{"compound": "amorphous Ta2O5 surface with 4.7 OH per nm², after dissociative adsorption Mo(cht)(CO)3 → Mo(cht)(CO)2* + CO", "system": "reaction Mo(cht)(CO)2* + H2 → Mo(cht)(CO)2(H2) (which leaves the surface), slab cell with a surface area of 1.27 nm²", "method": "r2SCAN+rVV10", "remark": "one patch of a glass that a learned potential made; the slab has a lower form", "Mo-H distance at the transition state (a bond that the reaction forms) [Å]": 2.36, "Mo-O distance at the transition state (a bond that the reaction breaks) [Å]": 2.82, "lower bound on the transition state's imaginary frequency [cm-1]": 189, "zero-point correction to the transition-state energy (relative to the separated reactants) [eV]": 0.08}
{"compound": "methylated amorphous SiO2 (a model of SiOCH), with 2.8 Si-CH3 and 1.4 OH per nm², carrying the product of Mo(CO)6 → Mo(CO)5* + CO", "system": "reaction Mo(CO)5* + H2 → Mo(CO)5(H2) (which leaves the surface), slab cell with a surface area of 1.45 nm²", "method": "r2SCAN+rVV10", "remark": "one patch of a glass that a learned potential made; the slab may have a lower form", "Mo-H distance at the transition state (a bond that the reaction forms) [Å]": 2.82, "Mo-O distance at the transition state (a bond that the reaction breaks) [Å]": 3.10, "lower bound on the transition state's imaginary frequency [cm-1]": 137, "zero-point correction to the transition-state energy (relative to the separated reactants) [eV]": 0.07}